Simulation summary

TaGe (I4₁/amd, No. 141) by HSE → density of states within about 0.2 eV of the Fermi level 0.570 states/eV per atom, mean Fermi velocity 5.706 10⁵ m/s
SnSSe (P2₁/m, No. 11) by r2SCAN+rVV10 → density 5.128 g/cm³, mean distance to the nearest neighbour 2.618 Å, lattice constant a 6.135 Å, lattice constant b 3.745 Å, lattice constant c 6.474 Å, β of the conventional cell 90.64 °
GaPdLaCa (F4̄3m, No. 216) by r²SCAN (remark: without LO-TO splitting) → highest zone-center phonon frequency 176 cm-1
Zr₄GeSi (I422, No. 97), under biaxial strain of -4.5% in the (100) plane, other dimensions fixed by GGA-PBEsol → density of states within about 0.2 eV of the Fermi level 0.464 states/eV per atom, energy relative to the unstrained cell 86.42 meV/atom, mean in-plane stress, positive in tension -17.78 GPa
InAlAsSb (P3m1) by r²SCAN → formation energy -0.35 eV/atom
Pt2Mo-type Ni₂Mo (Immm, No. 71) by r²SCAN → formation energy -0.04 eV/atom
NiScLiGe (F4̄3m, No. 216) by MACE-MPA-0+D3(BJ) (machine-learned potential) → shear modulus (Hill average) 85.16 GPa, Young's modulus (Hill average) 206.6 GPa, elastic constant C11 197.5 GPa, elastic constant C12 81.01 GPa, elastic constant C44 109.9 GPa, Poisson's ratio (Hill average) 0.213
WS3 (P6/mmm) by r²SCAN → density of states within about 0.4 eV of the Fermi level 0.465 states/eV per atom, highest zone-centre vibration of the computed cell 461.9 cm⁻¹
AgRuBa₂C (P4/mmm, No. 123) by DFT-LDA → formation energy 0.14 eV/atom
HgCd3ZnTe5 (R3m) by r²SCAN → formation energy -0.48 eV/atom
Ni3Pb (Pm-3m), on the lattice of Pt3Pb by HISS → calculated band gap 0.00 eV
Tl₂SCl₆ (Fm3̄m, No. 225) by r²SCAN → formation energy -0.69 eV/atom
GaAlS3 (Cc) by HSE → calculated band gap 3.40 eV
CuTiZr₂ (P4/mmm, No. 123), (100)-plane biaxial strain: +3% by GGA-PBEsol → density of states within about 0.2 eV of the Fermi level 0.815 states/eV per atom, mean Fermi velocity 2.770 10⁵ m/s, energy relative to the unstrained cell 19.50 meV/atom, mean in-plane stress, positive in tension 5.536 GPa
Pt₅Sr (P6/mmm, No. 191), (101̄0)-plane biaxial strain: +2.4% by r²SCAN → lattice constant c 4.463 Å, density 15.35 g/cm³, mean distance to the nearest neighbour 2.766 Å, shortest distance from Sr to its first shell of neighbours 3.085 Å, longest distance from Sr to its first shell of neighbours 3.573 Å, strain normal to the (10-10) plane -2.126 %; vs experiment: unstrained Pt5Sr (Cu5Ca type, P6/mmm): a = 5.397, c = 4.364 Å (X-ray diffraction), density = 16.14 g/cm³
MoBaAsO₆ (P312, No. 149) by SevenNet-l3i5 (machine-learned potential) → lowest optical phonon at the zone centre (negative if imaginary) 55.61 cm⁻¹
CdRh₂Ba (R3̄m, No. 166) by HISS → calculated band gap 0.00 eV
Cu₃WMo₂Ti₃Hf₃ (Imm2, No. 44) by PET-MAD-S 1.6 (machine-learned potential) → transverse speed of sound in a polycrystal 2.294 km/s, elastic Debye temperature 303.0 K
MgLa2TiO6 (P21/c) by HSE → calculated smallest direct gap 5.008 eV
Li4Te3S (P1) by r²SCAN (remark: doubtful) → static dielectric constant 17.1
TiPt2Ga (P63/mmc) by optB88-vdW → volume 16.4 Å³/atom
CaSe₂ (Cmcm, No. 63) by TM → formation energy -1.22 eV/atom
Ga₂PSb (C2/m, No. 12) by DFT-LDA (remark: without LO-TO splitting) → highest zone-center phonon frequency 189 cm-1
Hf2Ru (I4/mmm) by vdW-DF3-opt1 → density of states within about 0.2 eV of the Fermi level 0.957 states/eV per atom, mean Fermi velocity 3.476 10⁵ m/s